Simulation summary

Crystal	Space group	Case	Method	Result
(100) YSc$_{2}$InN$_{4}$ surface	I$\bar{4}$m2, #119	9.3 Å thick film	DFT-LDA	theoretical E$_{g}$^dir 0.969 eV
LaRhIn$_{5}$	P4/mmm, #123	mercury replacing indium (Hg$_{In}$) (12-fold site), 1 in every 20 substituted	r²SCAN	lattice parameter along the a axis 4.708 Å; lattice constant c 7.629 Å; mean distance between the dopant and its 12 nearest neighbours 3.324 Å; volume change per atom -0.249 %